First-principles data

compound & case & method & remark & result \\
\hline
SiH$_{3}$Cl* → SiH$_{3}$* + Cl* on Si-terminated Mo$_{3}$Si(110) with 8.9 Cl nm⁻² preadsorbed & in-plane cell area 1.35 nm² & RPBE//rev-vdW-DF2 & the saddle has no imaginary mode on a rigid slab; the layer rearranges into a higher form than its reference, and a lower one may exist; DFT didn't follow the whole path & activation barrier from the adsorbed reactant 4.10 eV; energy of the transition state relative to the gas-phase reactant 4.18 eV \\
RhH(PF$_{3}$)$_{4}$(ads) → Rh(PF$_{3}$)$_{4}$(ads) + H(ads) on Rh(111) at an O precoverage of 7.6 nm⁻² & in-plane cell area 1.57 nm² & r²SCAN+rVV10//rev-vdW-DF2 & the same calculation in rev-vdW-DF2 missed its lab check on clean surfaces' barriers; an adsorbed state may be short-lived; it may split as it lands; the layer has a lower arrangement that the search missed; the search may have missed a lower arrangement of the layer; the slab's lower magnetic state isn't used & activation barrier from the adsorbed reactant 0.73 eV \\
the reaction MoCp(CO)2(NO)* → Mo(CO)2(NO)* + (Cp)* on Mo(110) precovered with 6.8 O per nm² & 1.75 nm² cell & RPBE//rev-vdW-DF2 & an adsorbed state may be short-lived; DFT didn't follow the whole path; the saddle is mainly another motion than the bond's breaking & activation barrier from the adsorbed reactant 3.75 eV \\
the reaction CH2CH* → CH2C* + H* on Al/Ru-terminated RuAl(110) & - & optB88-vdW//rev-vdW-DF2 & the same calculation in rev-vdW-DF2 missed its lab check & activation barrier from the adsorbed reactant 0.44 eV \\
CH$_{2}$C(CH$_{2}$)N(ads) → CH$_{2}$CN(ads) + CH$_{2}$(ads) on mixed-terminated (Hf/N) HfN(100) & - & optB88-vdW//rev-vdW-DF2 & the same calculation in rev-vdW-DF2 missed its lab check & activation barrier from the adsorbed reactant 1.41 eV \\
the reaction Ir(Me-amd)(CO)2* → Ir(CO)2* + Me-amd* on Ir(111) precovered with 5.0 C2H5 per nm² & 1.61 nm² cell, Me-amd: N,N'-dimethylacetamidinate & optB88-vdW//rev-vdW-DF2 & the same calculation in rev-vdW-DF2 missed its lab check on clean surfaces' barriers; the barrier may be far too high, as the path may not begin at the reactant's lowest pose; the saddle has no imaginary mode on a rigid slab; the saddle is mainly another motion than the bond's breaking & activation barrier from the adsorbed reactant 1.49 eV; energy of the transition state relative to the gas-phase reactant 0.19 eV; energy of the transition state less that on the clean surface, both relative to the gas 3.22 eV \\
SiH$_{3}$N(CH$_{3}$)$_{2}$* → SiH$_{2}$N(CH$_{3}$)$_{2}$* + H* over Si-terminated CoSi$_{2}$(111) in the presence of 3.6 CO per nm² & in-plane cell area 1.12 nm² & optB88-vdW//rev-vdW-DF2 & the same calculation in rev-vdW-DF2 missed its lab check on clean surfaces' barriers & activation barrier from the adsorbed reactant 0.69 eV \\
reaction Cu(hfac)(cod)* → Cu(cyclo[CH2CH2CHCHCH2CHCHCH])(hfac)* + H* on Al-terminated θ-CuAl2(001) precovered with 15.9 Al per nm² & 1.83 nm² cell, cod: 1,5-cyclooctadiene, hfac: hexafluoroacetylacetonate & optB88-vdW//rev-vdW-DF2 & the same calculation in rev-vdW-DF2 missed its lab check on clean surfaces' barriers; the surface itself rearranges & activation barrier from the adsorbed reactant 1.56 eV \\